Relaxed structures from a DFT study of As on Ga's site at the Ga core of the Lomer edge dislocation in GaAs (F-43m)

They can include metastable forms and reference structures, such as a clean host or a free molecule. Learned potentials proposed many of the starting structures, and made any amorphous part.

The defect in the dipole's cell (As281Ga279, charge +1, net moment 1 μB), relaxed in r2SCAN:
560
Lattice="19.9079 -20.1493 -2.0116 19.9108 20.1493 1.9971 0 0 16.0337" pbc="T T T"
Ga 19.898 -18.015 -0.008
As 21.978 -16.562 -0.009
As 18.043 -16.507 -0.008
Ga 24.435 -12.289 -0.009
Ga 20.436 -12.249 -0.008
Ga 16.541 -12.136 -0.006
Ga 12.63 -11.974 -0.005
As 26.517 -10.897 -0.01
As 18.529 -10.751 -0.007
As 22.455 -10.821 -0.009
As 10.616 -10.668 -0.004
As 14.635 -10.671 -0.006
Ga 8.632 -6.676 -0.004
Ga 12.598 -6.667 -0.007
Ga 16.497 -6.558 -0.006
Ga 20.372 -6.479 -0.008
Ga 24.381 -6.476 -0.01
Ga 28.468 -6.386 -0.011
Ga 32.575 -6.385 -0.012
As 10.611 -5.356 -0.007
As 6.724 -5.226 -0.008
As 14.502 -5.215 -0.004
As 18.36 -5.039 -0.008
As 22.323 -5.033 -0.009
As 26.358 -4.982 -0.011
As 34.683 -4.982 -0.013
As 30.521 -4.861 -0.011
Ga 9.401 -1.218 0.037
Ga 11.852 -1.205 0.012
Ga 5.433 -0.89 -0.003
Ga 1.48 -0.769 -0.007
Ga 15.705 -0.822 -0.009
Ga 19.711 -0.748 -0.009
Ga 23.737 -0.704 -0.009
Ga 37.293 -0.708 -0.015
Ga 27.819 -0.623 -0.011
Ga 33.217 -0.625 -0.013
As 19.515 -19.411 2
Ga 18.281 -15.095 1.997
Ga 22.243 -15.148 1.998
As 24.35 -13.761 1.983
As 20.321 -13.672 1.997
As 16.471 -13.513 1.999
Ga 18.528 -9.357 1.997
Ga 22.456 -9.372 1.995
Ga 26.503 -9.403 1.993
Ga 10.617 -9.327 2
Ga 14.624 -9.326 1.999
As 8.606 -8.013 2.001
As 12.621 -8.006 1.999
As 16.576 -7.927 1.998
As 20.473 -7.904 1.996
As 24.467 -7.938 1.994
As 28.512 -7.885 1.993
Ga 10.617 -4.036 2
Ga 6.83 -3.879 2.001
Ga 14.392 -3.853 1.999
Ga 18.169 -3.628 1.997
Ga 22.138 -3.602 1.995
Ga 26.223 -3.526 1.994
Ga 34.812 -3.528 1.992
Ga 30.517 -3.366 1.993
As 8.781 -2.528 2
As 12.432 -2.508 2
As 5.071 -2.267 2.002
As 16.122 -2.211 1.998
As 20.059 -2.152 1.997
As 24.065 -2.122 1.995
As 36.968 -2.126 1.991
As 28.222 -2.026 1.994
As 32.814 -2.028 1.992
As 8.017 1.88 2.002
Ga 3.907 2.032 2.003
Ga 13.217 1.956 1.999
Ga 17.255 2.099 1.997
Ga 21.225 2.142 1.996
Ga 25.143 2.203 1.996
Ga 35.9 2.203 1.99
Ga 28.794 2.68 1.993
Ga 32.254 2.683 1.992
As 10.993 3.24 2
As 6.071 3.409 2.002
As 15.122 3.501 1.999
As 19.151 3.593 1.997
As 23.09 3.64 1.996
As 26.777 3.935 1.994
As 34.272 3.938 1.992
As 30.524 4.28 1.993
Ga 8.609 7.707 2.001
Ga 12.656 7.733 2
Ga 16.725 7.869 1.998
Ga 20.713 7.902 1.996
Ga 24.603 8.009 1.995
Ga 28.514 8.173 1.994
As 10.623 9.233 2
As 14.646 9.273 1.999
As 18.698 9.339 1.997
As 22.617 9.4 1.995
As 26.507 9.475 1.994
Ga 24.638 13.583 1.993
Ga 16.755 13.675 1.998
Ga 20.758 13.661 1.994
As 18.81 15.114 1.996
As 22.769 15.095 1.989
Ga 19.928 -18.009 4.002
As 22.025 -16.568 4.001
As 18.061 -16.51 4.002
Ga 24.436 -12.297 3.994
Ga 20.435 -12.249 4.001
Ga 16.541 -12.136 4.003
Ga 12.63 -11.974 4.004
As 26.517 -10.901 3.993
As 18.529 -10.751 4.002
As 22.457 -10.824 3.995
As 10.616 -10.668 4.005
As 14.634 -10.671 4.003
Ga 8.632 -6.675 4.007
Ga 12.598 -6.667 4.005
Ga 16.497 -6.558 4.002
Ga 20.372 -6.48 4
Ga 24.381 -6.476 3.998
Ga 28.467 -6.386 3.998
Ga 32.574 -6.385 3.998
As 10.611 -5.356 4.007
As 6.724 -5.226 4.01
As 14.501 -5.215 4.002
As 18.36 -5.039 4.001
As 22.323 -5.034 4
As 26.358 -4.982 3.998
As 34.683 -4.982 3.997
As 30.52 -4.861 3.997
Ga 9.401 -1.217 3.963
Ga 11.852 -1.204 3.987
Ga 5.431 -0.89 4.007
Ga 1.48 -0.768 4.013
Ga 15.705 -0.822 4.005
Ga 19.711 -0.748 4.003
Ga 23.738 -0.704 4
Ga 37.292 -0.707 3.996
Ga 27.819 -0.623 3.999
Ga 33.217 -0.625 3.997
As 7.63 0.467 4.007
As 13.526 0.54 3.993
As 3.603 0.668 4.025
As 17.583 0.693 4.003
As 21.602 0.742 4.002
As 25.629 0.815 4.001
As 35.409 0.817 3.995
As 29.281 1.342 3.998
As 31.767 1.346 3.997
Ga 10.714 4.668 4.022
Ga 6.414 4.888 4.019
Ga 14.877 4.921 4.012
Ga 18.909 5.01 4.004
Ga 22.864 5.054 4.001
Ga 26.686 5.307 3.999
Ga 34.369 5.309 3.996
Ga 30.527 5.579 3.998
As 8.608 6.179 3.99
As 12.711 6.25 4.02
As 16.827 6.425 4.008
As 20.831 6.483 4.003
As 24.674 6.634 4
As 28.519 6.841 3.998
As 32.534 6.842 3.997
Ga 10.618 10.74 4.005
Ga 14.645 10.758 4.006
Ga 18.687 10.78 4.003
Ga 22.613 10.79 4
Ga 26.516 10.818 3.999
As 16.678 12.219 4.004
As 20.668 12.245 4.001
As 24.565 12.219 3.999
As 12.628 12.268 4.004
Ga 18.983 16.54 4.002
Ga 22.933 16.488 4.001
As 21.059 17.983 4.001
As 19.539 -19.407 6.006
Ga 18.282 -15.093 6.006
Ga 22.247 -15.142 6.006
As 20.321 -13.672 6.005
As 24.341 -13.745 6.002
As 16.471 -13.512 6.008
Ga 18.528 -9.357 6.006
Ga 22.457 -9.375 6.001
Ga 26.502 -9.406 6
Ga 10.616 -9.327 6.009
Ga 14.624 -9.326 6.008
As 8.607 -8.012 6.012
As 12.622 -8.007 6.01
As 16.576 -7.927 6.006
As 20.474 -7.905 6.003
As 24.467 -7.94 6.001
As 28.51 -7.885 6.001
Ga 10.604 -3.997 5.992
Ga 6.844 -3.853 6.003
Ga 14.383 -3.848 6.001
Ga 18.169 -3.629 6.006
Ga 22.137 -3.603 6.005
Ga 26.222 -3.527 6.003
Ga 34.814 -3.527 6.002
Ga 30.517 -3.366 6.002
As 8.775 -2.465 5.994
As 12.433 -2.487 5.996
As 5.089 -2.237 6.031
As 16.12 -2.213 6.007
As 20.058 -2.153 6.006
As 24.064 -2.123 6.004
As 36.973 -2.124 6.001
As 28.221 -2.027 6.003
As 32.816 -2.027 6.001
Ga 8.182 1.939 5.999
Ga 13.081 1.907 6.003
Ga 4.023 2.087 6.018
Ga 17.201 2.096 6.005
Ga 21.204 2.143 6.005
Ga 25.135 2.205 6.004
Ga 35.912 2.205 5.999
Ga 28.793 2.68 6.002
Ga 32.257 2.683 6.001
As 10.632 3.104 5.994
As 6.221 3.457 6.016
As 15.014 3.47 6.008
As 19.113 3.586 6.007
As 23.076 3.638 6.006
As 26.773 3.934 6.003
As 34.277 3.937 6.001
As 30.525 4.279 6.002
Ga 8.606 7.699 6.002
Ga 12.658 7.738 6.023
Ga 16.724 7.872 6.013
Ga 20.712 7.903 6.008
Ga 24.602 8.01 6.005
Ga 28.513 8.174 6.003
As 10.62 9.232 6.007
As 14.647 9.276 6.015
As 18.698 9.34 6.01
As 22.617 9.4 6.006
As 26.507 9.475 6.004
Ga 24.638 13.583 6.006
Ga 16.754 13.675 6.01
Ga 20.757 13.662 6.009
As 18.81 15.114 6.008
As 22.768 15.095 6.011
Ga 19.937 -18.005 8.009
As 22.032 -16.567 8.008
As 18.064 -16.51 8.009
Ga 24.429 -12.289 8.007
Ga 20.433 -12.249 8.009
Ga 16.539 -12.135 8.012
Ga 12.629 -11.974 8.013
As 26.51 -10.895 8.007
As 22.451 -10.819 8.008
As 10.615 -10.667 8.014
As 14.633 -10.669 8.014
As 18.527 -10.75 8.011
Ga 8.636 -6.664 8.012
Ga 12.59 -6.654 8.006
Ga 16.494 -6.555 8.008
Ga 20.372 -6.482 8.009
Ga 24.381 -6.479 8.007
Ga 28.466 -6.387 8.006
Ga 32.574 -6.385 8.006
As 10.607 -5.333 8.002
As 6.731 -5.211 8.011
As 14.499 -5.209 8.007
As 18.36 -5.04 8.01
As 22.323 -5.035 8.009
As 26.357 -4.983 8.007
As 34.684 -4.982 8.005
As 30.52 -4.861 8.006
Ga 9.407 -1.219 8.014
Ga 11.841 -1.225 8.012
Ga 5.541 -0.82 8.016
Ga 15.692 -0.821 8.011
Ga 1.52 -0.749 8.018
Ga 19.703 -0.746 8.01
Ga 23.734 -0.703 8.008
Ga 37.308 -0.703 8.003
Ga 27.818 -0.622 8.007
Ga 33.223 -0.623 8.005
As 7.745 0.534 8.001
As 13.496 0.533 8.012
As 3.661 0.688 8.021
As 17.567 0.695 8.01
As 21.594 0.743 8.009
As 25.625 0.816 8.009
As 35.42 0.817 8.003
As 29.282 1.341 8.006
As 31.769 1.345 8.005
Ga 10.62 4.628 8.011
Ga 6.4 4.912 8.02
Ga 14.841 4.912 8.012
Ga 18.894 5.009 8.011
Ga 22.857 5.054 8.01
Ga 26.683 5.306 8.007
Ga 34.369 5.31 8.005
Ga 30.526 5.579 8.006
As 8.583 6.203 8.012
As 12.657 6.209 8.01
As 16.803 6.413 8.012
As 20.821 6.479 8.011
As 24.67 6.633 8.009
As 28.518 6.84 8.007
As 32.533 6.842 8.005
Ga 10.614 10.738 8.012
Ga 14.645 10.759 8.019
Ga 18.687 10.781 8.015
Ga 22.613 10.791 8.011
Ga 26.517 10.818 8.009
As 16.678 12.22 8.016
As 20.668 12.246 8.014
As 24.566 12.219 8.011
As 12.626 12.266 8.013
Ga 18.989 16.543 8.013
Ga 22.95 16.505 8.016
As 21.067 17.987 8.017
As 19.539 -19.407 10.012
Ga 18.283 -15.094 10.013
Ga 22.248 -15.143 10.011
As 20.321 -13.672 10.013
As 24.341 -13.745 10.012
As 16.471 -13.514 10.015
Ga 18.524 -9.354 10.014
Ga 22.456 -9.375 10.014
Ga 26.502 -9.406 10.013
Ga 10.617 -9.322 10.017
Ga 14.617 -9.317 10.015
As 8.61 -8.003 10.018
As 12.615 -7.992 10.016
As 16.572 -7.922 10.015
As 20.473 -7.905 10.014
As 24.466 -7.94 10.013
As 28.51 -7.886 10.011
Ga 10.613 -4.014 10.017
Ga 6.847 -3.855 10.018
Ga 14.389 -3.854 10.016
Ga 18.168 -3.627 10.013
Ga 22.137 -3.602 10.012
Ga 26.222 -3.526 10.011
Ga 34.819 -3.525 10.008
Ga 30.519 -3.366 10.01
As 8.789 -2.494 10.017
As 12.441 -2.503 10.017
As 5.116 -2.213 10.019
As 16.119 -2.213 10.014
As 20.056 -2.152 10.013
As 24.063 -2.122 10.012
As 36.98 -2.122 10.007
As 28.221 -2.026 10.011
As 32.82 -2.027 10.009
Ga 8.184 1.921 10.018
Ga 13.066 1.913 10.015
Ga 4.041 2.099 10.02
Ga 17.191 2.098 10.014
Ga 21.199 2.144 10.013
Ga 25.133 2.205 10.012
Ga 35.915 2.206 10.007
Ga 28.793 2.679 10.01
Ga 32.258 2.683 10.009
As 10.622 3.103 10.017
As 6.232 3.463 10.018
As 15.004 3.469 10.015
As 19.107 3.585 10.014
As 23.073 3.637 10.013
As 26.772 3.933 10.011
As 34.279 3.936 10.009
As 30.525 4.278 10.01
Ga 8.601 7.713 10.018
Ga 12.635 7.711 10.017
Ga 16.714 7.865 10.016
Ga 20.708 7.901 10.015
Ga 24.601 8.01 10.013
Ga 28.513 8.174 10.012
As 10.617 9.233 10.017
As 14.631 9.26 10.016
As 18.691 9.334 10.015
As 22.615 9.399 10.014
As 26.507 9.475 10.013
Ga 24.647 13.593 10.01
Ga 16.759 13.68 10.017
Ga 20.765 13.668 10.017
As 18.816 15.118 10.017
As 22.778 15.104 10.02
Ga 19.928 -18.009 12.017
As 22.025 -16.569 12.015
As 18.061 -16.51 12.017
Ga 24.436 -12.298 12.021
Ga 20.434 -12.248 12.016
Ga 16.539 -12.134 12.017
Ga 12.63 -11.973 12.019
As 26.516 -10.901 12.02
As 22.457 -10.824 12.02
As 10.616 -10.666 12.019
As 14.633 -10.668 12.016
As 18.528 -10.749 12.018
Ga 8.636 -6.665 12.024
Ga 12.59 -6.654 12.025
Ga 16.494 -6.556 12.021
Ga 20.371 -6.48 12.017
Ga 24.381 -6.476 12.015
Ga 28.467 -6.386 12.014
Ga 32.576 -6.385 12.012
As 10.606 -5.333 12.032
As 6.731 -5.212 12.025
As 14.499 -5.209 12.024
As 18.358 -5.039 12.018
As 22.322 -5.034 12.016
As 26.358 -4.982 12.015
As 34.685 -4.982 12.012
As 30.521 -4.861 12.014
Ga 9.407 -1.219 12.02
Ga 11.841 -1.225 12.021
Ga 5.541 -0.82 12.022
Ga 15.693 -0.821 12.018
Ga 1.52 -0.749 12.023
Ga 19.703 -0.746 12.017
Ga 23.734 -0.703 12.016
Ga 37.308 -0.704 12.011
Ga 27.818 -0.623 12.015
Ga 33.223 -0.623 12.013
As 7.745 0.533 12.036
As 13.496 0.533 12.019
As 3.661 0.688 12.02
As 17.567 0.695 12.017
As 21.594 0.743 12.017
As 25.625 0.815 12.016
As 35.42 0.817 12.011
As 29.282 1.341 12.014
As 31.769 1.345 12.013
Ga 10.62 4.628 12.023
Ga 6.4 4.912 12.017
Ga 14.841 4.911 12.019
Ga 18.893 5.009 12.018
Ga 22.857 5.053 12.017
Ga 26.683 5.306 12.015
Ga 34.369 5.309 12.013
Ga 30.526 5.578 12.014
As 8.583 6.203 12.023
As 12.657 6.209 12.023
As 16.803 6.412 12.019
As 20.821 6.478 12.017
As 24.669 6.632 12.016
As 28.518 6.839 12.015
As 32.533 6.841 12.013
Ga 10.614 10.738 12.022
Ga 14.645 10.758 12.014
Ga 18.688 10.781 12.016
Ga 22.618 10.795 12.016
Ga 26.521 10.824 12.015
As 16.678 12.219 12.017
As 20.67 12.245 12.017
As 24.57 12.226 12.015
As 12.626 12.266 12.021
Ga 18.999 16.549 12.019
Ga 22.973 16.524 12.017
As 21.082 17.996 12.018
As 19.515 -19.412 14.019
Ga 18.281 -15.094 14.021
Ga 22.243 -15.147 14.018
As 24.35 -13.761 14.032
As 20.321 -13.671 14.02
As 16.471 -13.512 14.022
Ga 18.528 -9.357 14.023
Ga 22.456 -9.372 14.02
Ga 26.503 -9.403 14.02
Ga 10.617 -9.327 14.025
Ga 14.624 -9.326 14.022
As 8.607 -8.012 14.024
As 12.622 -8.007 14.022
As 16.576 -7.927 14.024
As 20.473 -7.904 14.021
As 24.467 -7.938 14.02
As 28.512 -7.885 14.019
Ga 10.604 -3.998 14.041
Ga 6.844 -3.853 14.032
Ga 14.383 -3.848 14.031
Ga 18.168 -3.628 14.021
Ga 22.137 -3.602 14.02
Ga 26.223 -3.526 14.019
Ga 34.815 -3.527 14.016
Ga 30.518 -3.366 14.018
As 8.775 -2.466 14.039
As 12.434 -2.488 14.037
As 5.089 -2.238 14.007
As 16.12 -2.213 14.022
As 20.058 -2.153 14.021
As 24.064 -2.122 14.02
As 36.973 -2.125 14.014
As 28.222 -2.026 14.019
As 32.817 -2.027 14.016
Ga 8.181 1.939 14.038
Ga 13.082 1.906 14.028
Ga 4.023 2.087 14.022
Ga 17.201 2.096 14.022
Ga 21.204 2.143 14.021
Ga 25.135 2.204 14.021
Ga 35.912 2.205 14.015
Ga 28.793 2.68 14.018
Ga 32.258 2.683 14.018
As 10.632 3.104 14.039
As 6.22 3.457 14.02
As 15.013 3.47 14.023
As 19.113 3.585 14.021
As 23.076 3.637 14.021
As 26.773 3.933 14.019
As 34.278 3.937 14.017
As 30.525 4.278 14.018
Ga 8.605 7.699 14.034
Ga 12.658 7.738 14.01
Ga 16.724 7.871 14.017
Ga 20.713 7.903 14.019
Ga 24.603 8.01 14.018
Ga 28.514 8.174 14.018
As 10.619 9.231 14.027
As 14.647 9.275 14.017
As 18.698 9.339 14.02
As 22.618 9.4 14.018
As 26.508 9.476 14.017
Ga 24.647 13.592 14.021
Ga 16.757 13.676 14.021
Ga 20.764 13.667 14.018
As 18.814 15.115 14.019
As 22.777 15.103 14.014
As 7.63 0.467 16.028
As 13.525 0.539 16.037
As 3.604 0.668 16.015
As 17.583 0.693 16.025
As 21.602 0.741 16.024
As 25.629 0.815 16.024
As 35.409 0.816 16.018
As 29.281 1.342 16.023
As 31.767 1.345 16.022
Ga 10.713 4.668 16.012
Ga 6.414 4.888 16.017
Ga 14.877 4.921 16.019
Ga 18.91 5.01 16.024
Ga 22.865 5.054 16.025
Ga 26.686 5.307 16.023
Ga 34.369 5.31 16.021
Ga 30.527 5.579 16.022
As 8.608 6.179 16.045
As 12.71 6.249 16.014
As 16.827 6.424 16.023
As 20.832 6.483 16.024
As 24.674 6.635 16.023
As 28.52 6.841 16.022
As 32.534 6.842 16.02
Ga 10.618 10.74 16.029
Ga 14.646 10.758 16.026
Ga 18.688 10.78 16.025
Ga 22.614 10.79 16.023
Ga 26.518 10.818 16.023
As 16.678 12.219 16.026
As 20.669 12.245 16.022
As 24.566 12.219 16.021
As 12.629 12.267 16.029
Ga 18.988 16.542 16.024
Ga 22.95 16.504 16.018
As 21.067 17.986 16.017
